Simulation summary

Formula; Case; Functional; WBI of the Si–O bond to the leaving group; Intrinsic atomic orbital (IAO) charge on the Si center [e]; IAO charge on the leaving O [e]
the second intermediate in the aqueous cleavage of the Si-O bond of Si(OSiH3)F2-OSiH3 (a cluster model of SiO2) by water (helped by F⁻); "3 further explicit waters, etchant at 1 mol/L, associative path; at this point: adduct"; ωB97M-V/SMD//B3LYP-D4; 0.65; 1.94; -1.01